Computed values

[r²SCAN+SOC] ZrCu2Rb2S4 in P-1, Sr substitutional on Rb, 1 in 6: substitutional energy = -0.64 eV
[PET-OMAD-S (machine-learned potential)] NbZrHf6N8 in P3m1: C44 = 135.3 GPa, Voigt-Reuss-Hill Poisson ratio ν_VRH = 0.255
[N12] ULi2Br6(110) surface in C2/m, 11.3 Å film: EA = 4.91 eV
[hybrid DFT (HSE06)] Pd2B in Pnnm, P substitutional on B, 1 in 8: substitutional energy = -0.18 eV